Computed values

1. theta-Al2O3, pair made of Al-site Hf and Al-site Hf (Hf_Al–Hf_Al): HSE06 (remark: the host may rearrange around Hf_Al–Hf_Al(-1); the host may rearrange around Hf_Al–Hf_Al(-2)) transition level above valence band (-1/-2) 6.01 eV, transition level below conduction band (-1/-2) 0.56 eV
2. orthorhombic BaSi6ON8 (Imm2), N antisite on the O site (N_O): HSE06 transition level above valence band (0/-1) 1.44 eV, transition level below conduction band (0/-1) 4.19 eV
3. orthorhombic GaZnON (Pca21), O antisite on the N site (O_N): r2SCAN with HSE06 band edges transition level above valence band (+1/0) 2.65 eV, transition level below conduction band (+1/0) 0.03 eV
4. rhombohedral AlGaF6 (R-3), H in an interstitial position (H_i): HSE06 transition level above valence band (+1/-1) 6.90 eV, transition level below conduction band (+1/-1) 2.02 eV
5. CaFe2O4-type Y2SrO4, H in an interstitial position (H_i): DD-RSH-CAM transition level above valence band (+1/-1) 4.64 eV, transition level below conduction band (+1/-1) 2.17 eV
6. orthorhombic Li6NBr3 (Ibca), N antisite on the Br site (N_Br), site 8e at 0 0.25 0.14: HSE06 (remark: further charges may be stable) transition level above valence band (0/-1) 0.80 eV, transition level below conduction band (0/-1) 2.68 eV, transition level above valence band (-1/-2) 2.39 eV, transition level below conduction band (-1/-2) 1.10 eV
7. YSc2In3Se6 (C2/m), Mg on Sc's site: HSE06 transition level above valence band (0/-1) 0.00 eV, transition level below conduction band (0/-1) 0.73 eV
8. wurtzite AlN (P63mc), Be on Al's site next to Li on Al's site: PBE0 transition level above valence band (+1/0) 0.80 eV, transition level above valence band (0/-1) 1.32 eV, transition level above valence band (-1/-2) 1.96 eV, transition level above valence band (-2/-3) 3.19 eV
9. monoclinic AlGaCu2Se2S2 (C2), S monovacancy (V_S): HSE06 transition level above valence band (+2/0) 0.32 eV, transition level below conduction band (+2/0) 1.85 eV, transition level above valence band (0/-1) 1.72 eV, transition level below conduction band (0/-1) 0.45 eV, transition level above valence band (-1/-2) 1.85 eV, transition level below conduction band (-1/-2) 0.32 eV
10. monoclinic HfO2 (P21/c), pair made of O-site S and Hf-site Nb (S_O–Nb_Hf): HSE06 (remark: a level of Nb_Hf–S_O may be missing) transition level above valence band (0/-1) 4.27 eV, transition level below conduction band (0/-1) 1.41 eV
11. 4H-SiC, pair made of a C monovacancy and C-site P (V_C–P_C): r2SCAN transition level above valence band (+3/+2) 0.45 eV, transition level above valence band (+2/+1) 0.68 eV, transition level above valence band (+1/-1) 1.81 eV
12. monoclinic Ga2Y4O9 (P21/c), Ga monovacancy (V_Ga), site 4e at 0.09 0.67 0.39: r2SCAN with HSE06 band edges (remark: further charges may be stable) transition level above valence band (+3/+2) 0.91 eV, transition level below conduction band (+3/+2) 4.43 eV, transition level above valence band (+2/+1) 0.95 eV, transition level below conduction band (+2/+1) 4.39 eV, transition level above valence band (+1/0) 1.66 eV, transition level below conduction band (+1/0) 3.68 eV
13. delafossite AgRhO2 (R-3m), interstitial H: HSE06 (remark: further charges may be stable) transition level above valence band (+1/-1) 1.51 eV, transition level below conduction band (+1/-1) 0.60 eV
14. ZnSb2O4 (P42/mbc), interstitial O: r2SCAN with HSE06 band edges (remark: further charges may be stable) transition level above valence band (+2/0) 1.14 eV, transition level below conduction band (+2/0) 2.49 eV, transition level above valence band (0/-2) 2.15 eV, transition level below conduction band (0/-2) 1.47 eV
15. tetragonal Hf3SiO8 (I-42m), O-site F (F_O), site 8i at 0.19 0.19 0.16: r2SCAN with HSE06 band edges (remark: further charges may be stable) transition level above valence band (+1/0) 5.43 eV, transition level below conduction band (+1/0) 0.88 eV
16. brannerite-type V2ZnO6, Zn monovacancy (v_Zn): r2SCAN with HSE06 band edges transition level above valence band (+4/+3) 0.33 eV, transition level below conduction band (+4/+3) 3.48 eV, transition level above valence band (+3/+2) 0.90 eV, transition level below conduction band (+3/+2) 2.91 eV, transition level above valence band (+2/-2) 1.45 eV, transition level below conduction band (+2/-2) 2.37 eV
17. hexagonal RuMg2LiH7 (P63/mmc), Mg monovacancy (V_Mg): HSE06 transition level above valence band (0/-2) 2.85 eV, transition level below conduction band (0/-2) 1.70 eV
18. Sr7Zr(BO3)6 (R-3), Be on B's site: HSE06 transition level above valence band (+1/0) 0.91 eV, transition level below conduction band (+1/0) 4.95 eV, transition level above valence band (0/-1) 1.38 eV, transition level below conduction band (0/-1) 4.48 eV
19. rhombohedral Mg4TeSe3 (R3m), Te-site N (N_Te): r2SCAN+rVV10 with HSE06 band edges (remark: further charges may be stable) transition level above valence band (0/-1) 0.39 eV, transition level below conduction band (0/-1) 2.06 eV
20. TeOF2 (P21), O vacancy, site 2a at 0.2 0.54 0.94: HSE06 transition level above valence band (+2/0) 3.08 eV, transition level below conduction band (+2/0) 2.61 eV
21. triclinic Al3GaO6 (P-1), Al monovacancy (V_Al), site 2i at 0.32 0.08 0.68: HSE06 (remark: further charges may be stable) transition level above valence band (+2/+1) 0.68 eV, transition level below conduction band (+2/+1) 5.12 eV, transition level above valence band (+1/-1) 1.47 eV, transition level below conduction band (+1/-1) 4.33 eV, transition level above valence band (-1/-2) 1.79 eV, transition level below conduction band (-1/-2) 4.01 eV
22. PtO2 (P63mc), interstitial H: r2SCAN+rVV10 with HSE06 band edges transition level above valence band (+1/0) 2.09 eV, transition level below conduction band (+1/0) 0.96 eV
23. triclinic SnTiCa2Si2O10 (P-1), Sn-site Sb (Sb_Sn): r2SCAN with HSE06 band edges transition level above valence band (+1/0) 3.87 eV, transition level below conduction band (+1/0) 1.18 eV
24. monoclinic CdAg2SiTe2Se2 (C2), Si-site P (P_Si): r2SCAN+rVV10 with HSE06 band edges (remark: further charges may be stable) transition level above valence band (+1/-1) 0.88 eV, transition level below conduction band (+1/-1) 0.45 eV
25. zinc blende InAs, In-site Ge (Ge_In): r2SCAN+rVV10 with HSE06 band edges transition level above valence band (+1/0) 0.42 eV, transition level below conduction band (+1/0) 0.00 eV
26. Cu2InAlTe4 (I-4), Te vacancy: DD-RSH-CAM transition level above valence band (+2/0) 0.07 eV, transition level below conduction band (+2/0) 1.83 eV, transition level above valence band (0/-2) 1.38 eV, transition level below conduction band (0/-2) 0.52 eV
27. quartz (SiO2) (P3221), pair made of Li in an interstitial position and Si-site Al (Li_i–Al_Si): r2SCAN (remark: some electrons of Al_Si–Li_i(-2) may be the host's own) transition level above valence band (0/-2) 6.79 eV
28. CdZnGe2P4 (I-4), Zn vacancy: r2SCAN with HSE06 band edges (remark: further charges may be stable) transition level above valence band (+2/+1) 0.27 eV, transition level below conduction band (+2/+1) 1.58 eV, transition level above valence band (+1/0) 0.45 eV, transition level below conduction band (+1/0) 1.40 eV, transition level above valence band (0/-2) 0.49 eV, transition level below conduction band (0/-2) 1.35 eV
29. Li2W2O7 (P-1), F on O's site, site 2i at 0.08 0.71 0.87: HSE06 transition level above valence band (+1/0) 3.60 eV, transition level below conduction band (+1/0) 1.51 eV
30. tetragonal GaZn2AgSe4 (I-42m), Se-site F (F_Se): HSE06 transition level above valence band (+1/-1) 1.58 eV, transition level below conduction band (+1/-1) 0.25 eV
31. tetragonal ZnCdMg2Se4 (I-42m), Se monovacancy (V_Se): DD-RSH-CAM transition level above valence band (+2/0) 2.03 eV, transition level below conduction band (+2/0) 1.42 eV
32. monoclinic Nb7LaO12 (P21/c), Nb monovacancy (V_Nb), site 4e at 0.16 0.13 0.62: r2SCAN with HSE06 band edges transition level above valence band (-1/-2) 0.84 eV, transition level below conduction band (-1/-2) 0.37 eV, transition level above valence band (-2/-3) 1.02 eV, transition level below conduction band (-2/-3) 0.18 eV